Simulation summary

According to DD-r2SCAN, a Se substitutional on N in β-Si3N4 in P6_3/m (most stable geometry for each charge state) (remark: not checked against measurements) has a lowest principal value of the defect elastic dipole, q = +1, Fermi energy at the valence-band maximum (expansion positive) of 9.3 eV, a P2 (principal elastic dipole components ordered P1 ≤ P2 ≤ P3, positive = expansive), q = +1, EF = E_VBM of 21.0 eV and a P_max(q = +1, EF = E_VBM), largest eigenvalue of the elastic dipole tensor (positive = expansion) of 27.5 eV.